Computed values

Within RPBE//rev-vdW-DF2, CHCHCHCCHC* + O* → CCHCHCCHC* + OH* on Rh(111) is found to have an activation energy Ea (reference: reactants adsorbed separately) of 1.38 eV.
Within optB88-vdW//rev-vdW-DF2, CH3C(CH2)(CH3)NH2* + O* → CH3C(CH)(CH3)NH2* + OH* on Ru(0001) (remark: the same calculation in rev-vdW-DF2 missed its lab check) is found to have an activation energy Ea (reference: reactants adsorbed separately) of 1.42 eV.
Within r2SCAN+rVV10//rev-vdW-DF2, the reaction CH3NC(CH3)O* + O* → CH3C(O)NCH2* + OH* on Ir(111) (remark: the same calculation in rev-vdW-DF2 missed its lab check) is found to have an activation energy Ea (reference: reactants adsorbed separately) of 1.58 eV.
Within RPBE//rev-vdW-DF2, N2H4* + Br* → NH2NH* + HBr* on Mo(110) (remark: only an estimate, as no saddle converged) is found to have an activation energy Ea (reference: reactants adsorbed separately) of 1.84 eV.